Computed values

[optB86b-vdW] BiSbCl2 (C2/m): theoretical density = 5.45 g/cc, energy above the lowest-energy combination of other phases = 38 meV/atom
[DFT (r2SCAN)] RbNi2Se3 (R-3m): theoretical density = 5.03 g/cc, energy above the lowest-energy combination of other phases = 2 meV/atom, cohesive energy per atom = 3.59 eV atom⁻¹
[r2SCAN+rVV10] cubic NaH (Fm-3m, cubic): theoretical density = 1.46 g/cc, energy above the lowest-energy combination of other phases = -298 meV/atom, cohesive energy per atom = 2.03 eV atom⁻¹ [experimental value: density 1.39 g/cm³ (relative density), cohesive energy 1.99 eV per atom (atomization energy per formula unit)]
[DFT (r2SCAN)] trigonal YNi2Bi2 (P-3m1, trigonal): theoretical density = 9.44 g/cc, energy above the lowest-energy combination of other phases = 204 meV/atom, cohesive energy per atom = 3.84 eV atom⁻¹, N(EF) = 0.55 per eV per atom
[r2SCAN+D4] orthorhombic SiHBr (Pmmn, orthorhombic): theoretical density = 2.53 g/cc, energy above the lowest-energy combination of other phases = 55 meV/atom
[r2SCAN+rVV10] TlBaScBr6 (Pc): theoretical density = 4.97 g/cc, cohesive energy per atom = 3.91 eV atom⁻¹
[DFT (r2SCAN)] ThRhAu (P4/nmm): theoretical density = 14.01 g/cc, energy above the lowest-energy combination of other phases = -14 meV/atom, cohesive energy per atom = 5.80 eV atom⁻¹, N(EF) = 0.43 per eV per atom
[r2SCAN+rVV10] monoclinic Cs4Br3Cl9 (Pm, monoclinic): theoretical density = 3.37 g/cc, energy above the lowest-energy combination of other phases = 8 meV/atom, cohesive energy per atom = 2.54 eV atom⁻¹